Crystal	Case	Theory	Remark	Free-surface segregation energy from an interstitial site in bulk NiSi2 (negative if bound) (solute on the TaN fracture surface) [eV]
interstitial nitrogen at the coincidence interface joining Si-terminated NiSi2(111) and Ta-terminated WC-type TaN(0001)	Γ = 1/0.88 atoms/nm², 7:12 interface supercell, twisted by 10.9°, TaN lattice strained -1% and -1%	r2SCAN	not checked against measurements; an idealized interface, with no sites tried inside the TaN; the host has moments that may be an artifact; the conductor would break within itself first	-4.35